Calculated properties

Within r²SCAN molecular dynamics, the recoil ejection of Cl from the surface of Si(111) surface capped with one H per outermost atom and then modified by adding HCl at an areal density of 5.2 nm⁻² (topmost Cl, bonded to 1 surface Si atom, initial velocity along the outward normal, 1.15 nm² supercell, T = 0 K) (remark: not checked against measurements) is found to have a residual outward Ek of escaped Cl (est., E_recoil = 6.204 eV) of 0.54 eV and a residual outward Ek of escaped Cl (est., E_recoil = 6.545 eV) of 1.03 eV.